{"formula": "RuIrO₄", "sg": "P2₁/c, #14", "case": "-4.5% (001) biaxial strain, out-of-plane dimension fixed", "xc": "r2SCAN", "computed band gap [eV]": 0.00}
{"formula": "MgHgI4", "sg": "P-4m2", "xc": "LDA", "computed band gap [eV]": 1.53}
{"formula": "Sr₃O₂S", "sg": "P3̄m1, #164", "xc": "HSE06@PBE", "computed band gap [eV]": 3.41}
{"formula": "AlB₃N₃P", "sg": "Cm, #8", "xc": "GFN1-xTB (tight binding)", "computed band gap [eV]": 0.20}
{"formula": "Cs2AgBiBr6", "sg": "Fm-3m", "xc": "HSE06@PBE", "computed band gap [eV]": 2.05, "measured": "band gap 2.19 eV (double perovskite)"}
{"formula": "ordered Ge₀.₂Si₀.₈C", "sg": "I4̄m2, #119", "case": "uniaxial strain ∥ [110]: +1.2%", "xc": "PBEsol", "computed band gap [eV]": 1.20}
{"formula": "Zn3InAlO6", "sg": "R3m", "xc": "SCAN", "computed band gap [eV]": 0.97}
{"formula": "GeHfO4", "sg": "P-6m2", "xc": "r2SCAN+rVV10", "computed band gap [eV]": 4.96}
{"formula": "AgS", "sg": "Pnma, #62", "xc": "HSE06@PBE", "computed band gap [eV]": 1.68}
{"formula": "Zr₂Fe₃Ge", "sg": "P6₃/mmc, #194", "case": "ferromagnetic order", "xc": "r2SCAN", "computed band gap [eV]": 0.00}
{"formula": "TaNbO5", "sg": "Immm", "case": "at 3 GPa", "xc": "HSE06", "computed band gap [eV]": 3.22}
{"formula": "VCoNiSi₆", "sg": "I4mm, #107", "case": "+1% biaxial strain parallel to (001)", "xc": "revTPSS", "computed band gap [eV]": 0.00}
{"formula": "NbMoPt₆", "sg": "P6̄m2, #187", "case": "uniaxial strain ∥ [0001]: +2%", "xc": "WC", "computed band gap [eV]": 0.00}
{"formula": "ordered Zr₀.₇₅Ti₀.₂₅Se₂", "sg": "Amm2, #38", "xc": "HSEsol", "computed band gap [eV]": 1.23}
{"formula": "In₅AlSb₆", "sg": "P3m1, #156", "xc": "RPBE+D3", "computed band gap [eV]": 0.00}
{"formula": "Ag₄Rh₂HgSi", "sg": "R3m, #160", "xc": "r2SCAN", "computed band gap [eV]": 0.00}